DFT results

Task: estimate the r2SCAN ΔSCF on r2SCAN+rVV10 geometries result for a surface Ta atom (bonded to 10 Ta, and to N of the adsorbate; 0.1 Å above the adsorbate-free surface's top heavy atom) beside intact adsorbed pyridine on uncovered (110) face of tantalum (adsorbed at a surface density of 0.81 × 10¹⁴ per cm²) (remark: its lab check passed, but had no case like this).
Answer: Ta 4f7/2 binding energy (referenced to the Fermi level, calibrated to one measured line) 22.33 eV, binding energy offset of the tantalum 4f7/2 photoemission peak from the substrate's own peak 0.76 eV, initial-state component of the Ta 4f7/2 binding energy shift with respect to the substrate line 0.77 eV and final-state contribution to the Ta 4f7/2 core-level shift relative to the substrate peak -0.01 eV

Q: What does HISS give for Au on Si's site in zinc-blende SiGe (F-43m) (an ordered alloy, net spin 2 μB at charge +1 and 1 μB at charge 0) (remark: the spin is unsure; such values missed their lab check)?
A: The lattice relaxation energy in charge state +1, starting from the relaxed structure of charge state 0 is 0.16 eV, the Huang–Rhys factor in charge state +1, starting from the geometry of charge state 0 is 15, the effective harmonic phonon energy of the q = +1 potential energy curve in the +1/0 configuration coordinate diagram is 10 meV, the lattice relaxation energy in charge state 0, starting from the relaxed structure of charge state +1 is 0.05 eV, the Huang–Rhys factor in charge state 0, starting from the geometry of charge state +1 is 4.6 and the effective harmonic phonon energy of the q = 0 potential energy curve in the +1/0 configuration coordinate diagram is 11 meV.

Q: What does r²SCAN give for Cl at the coincidence interface of Ru(0001) with Ti(0001) (substituting for Ru 0.5 Å from the interface plane, one solute atom per 1.01 nm², matched at 16:13 surface cells, rotated by 13.9°, Ti strained by 2.2% and 2.2%) (remark: not checked against measurements; an idealized interface, with no sites tried inside the Ti; a lower structure may exist; a lower, rearranged form isn't counted)?
A: The impurity segregation energy with respect to the substitutional position in bulk Ru (negative = attractive) is -1.85 eV.

Task: estimate the r2SCAN ΔSCF on r2SCAN+rVV10 geometries result for a surface In atom (bonded to 5 O, and to F of the adsorbate; 0.8 Å below the adsorbate-free surface's top heavy atom; one of 2 alike) beside reacted XeF2 (split into FXe (on O) and F (on In)) on bare bixbyite In2O3(111) (coverage 0.56 per nm²) (remark: its lab check passed, but had no case like this; other products may be lower).
Answer: binding energy offset of the indium 3d5/2 photoemission peak from the substrate's own peak 0.16 eV, initial-state component of the In 3d5/2 binding energy shift with respect to the substrate line -0.01 eV and final-state contribution to the In 3d5/2 core-level shift relative to the substrate peak 0.17 eV

Task: estimate the PBEsol ΔSCF on r2SCAN+rVV10 geometries result for an F atom (bonded to In of the surface; F-surface In 2.15 Å) of reacted ClF3 (split into ClF2O (with O from the slab, on In) and F (on In)) on amorphous InGaZnO$_{4}$ surface at a coverage of 6.9 OH per nm² (adsorbed at a surface density of 0.86 × 10¹⁴ per cm²) (remark: not checked against measurements; one small patch, and a learned potential made the glass; the surface is metastable, as it has a lower form; other products may be lower).
Answer: F 1s binding energy shift with respect to the mean F bonded to Cl in the free ClF$_{3}$ molecule (3 atoms) -4.90 eV

Q: What does rev-vdW-DF2 give for the band of the Al-C stretch of C bonded to Al and O (one mode per cell) at the reacting site after the step Mo(CO)6 → Mo(CO)5* + CO* on uncovered (111) face of aluminum (in-plane cell area of 1.1 nm²) (remark: the product may have lower forms)?
A: The avg. bond length (stretching bonds) is 2.026 Å.

Task: estimate the ωB97M-V/SMD//B3LYP-D4 result for the Si–O bond-breaking reaction with two HF in aqueous etching of SiO$_{2}$, modeled by the Si(OH)F$_{2}$-OSi(OH)$_{3}$ cluster (explicit solvation by 3 extra waters, 1 molar etchant in preassociated form, associative channel, distinct from the lowest channel identified) (remark: this method missed its lab check).
Answer: Gibbs free energy of activation ΔG‡ at 25 °C for the greatest climb from the reactants or any previously reached minimum 34.7 kJ mol⁻¹

Q: What does r2SCAN+rVV10 give for the etch step (*O)SiF3 + HF(g) + H2O(g) → *OH + H2O(g) + SiF4(g) (HF breaking the last Si-O back bond, with H2O as the proton's relay; once the site has reacted with 2 HF) on α-quartz SiO$_{2}$(10$\bar{1}$0) with 7.6 vicinal silanols per nm² (simulation cell of 1.31 nm²)?
A: The bond length d_O–H in the product for the bond formed in the reaction is 0.97 Å.

Q: What does RPBE-D3(0) on r2SCAN+rVV10 geometries give for one H atom on freestanding h-BN monolayer with a V_B defect having its 3 rim sites occupied by substitutional O (remark: r2SCAN+rVV10 missed the one such barrier measured; the atom probably desorbs more easily than it passes; partly strain, at r2SCAN+rVV10's lattice constant)?
A: The through-sheet diffusion barrier measured from the landing position is 1.09 eV.

Task: estimate the HSE result for Ni on Si's site near the interface of pseudomorphic Si0.75Ge0.25 on Si(001) (2.1 Å from interface 1 on the Si$_{0.75}$Ge$_{0.25}$ side, site with 4 Si neighbors) (remark: one site in one model; this method missed its lab check).
Answer: A$_{iso}$(61Ni) of the atom with the highest spin population, q = -2 18.2 MHz

Task: estimate the ωB97M-V//r2SCAN+rVV10 result for the reaction ZrH2* + F* + SiH4(g) → ZrH3* + SiH3F(g) at the added Zr atom (originally bonded to 6 F) on β-ZrF$_{4}$(100) decorated with a single ZrF$_{4}$ unit (surface area of 1.54 nm² per cell) (remark: not checked against measurements).
Answer: ligand-uptake reaction energy 0.93 eV

Q: What does r2SCAN+rVV10 give for a shorted metal-ferroelectric-metal structure of Pca2_1 Hf$_{0.5}$Zr$_{0.5}$O$_{2}$(001) with W(110) as top and bottom electrodes (8 cation planes thick, ordered alloy, bcc W strained to fit the film, abrupt single-domain model, polarization counted from cubic fluorite, with 1/2 O removed for each outermost cation at its top interface, polarized toward the top interface) (remark: not checked against measurements)?
A: The internal electric field along the film normal (positive along the polarization) is -1.8 MV/cm.

Q: What does HSE06 ΔSCF on r2SCAN geometries give for an O atom (neighbours Ga at 1.93 Å (which has 4 O), Ga at 1.95 Å (3 O), Zn at 2.01 Å (4 O), In at 2.55 Å (6 O); 3.16 Å from the defect) at interstitial H (charge -1; as H on metal; nearest metals Ga at 1.6 Å, Ga at 1.9 Å, Zn at 3.1 Å, In at 3.1 Å and Ga at 3.4 Å) in amorphous In-Ga-Zn oxide (In:Ga:Zn = 2:1:2) (remark: not checked against measurements; a learned potential made the glass; usually not the lowest form at this charge; includes a lasting rearrangement of the glass; without the cell's charged background, about 0.2 eV higher per unit of positive charge)?
A: The XPS chemical shift ΔE$_{b}$ of the O 1s level relative to its mean in the defect-free film is 0.89 eV.

Task: estimate the r2SCAN with a full core hole result for an O atom (neighbours Ga at 1.89 Å (which has 4 O), Ga at 1.93 Å (4 O), Ga at 1.98 Å (4 O); 2.02 Å from the defect) at an O vacancy (charge +2; the missing O was bonded to 3 Ga; nearest metals Ga at 2.3 Å, Ga at 2.3 Å, Ga at 2.5 Å, Ga at 3.1 Å and Ga at 3.1 Å) in Ga$_{2}$O$_{3}$ with an amorphous structure (remark: such values missed their lab check; a learned potential made the glass).
Answer: O K-edge absorption onset shift relative to the same atom without the defect 0.41 eV and O K-edge NEXAFS centroid shift referenced to the same atom without the defect -0.45 eV

Task: estimate the PBE0-D3(BJ)//ωB97X-D3(BJ) result for the protonolysis reaction RuO(OH)F$_{3}$(g) + H$_{2}$O(g) → RuO(OH)$_{2}$F$_{2}$(g) + HF(g) (remark: the same calculation in ωB97M-V missed its lab check on transition metals' reaction enthalpies).
Answer: enthalpy of reaction at 298 K -31.3 kJ mol⁻¹

Q: What does r2SCAN+rVV10 give for a top Sc atom (originally bonded to 5 O) carrying 1 Me2amd (the surface has 1 H on its O atoms; Me2amd = N,N'-dimethylacetamidinate) on clean bixbyite Sc$_{2}$O$_{3}$(111) (surface area of 1.67 nm² per cell) (remark: a state may be metastable)?
A: The QTAIM charge of the Sc atom is 2.10 e, the total ligand charge from Bader analysis is -0.74 e, the outward atomic displacement of Sc is 0.08 Å, the shortest Sc–surface bond length is 2.03 Å and the number of remaining Sc–surface bonds is 5.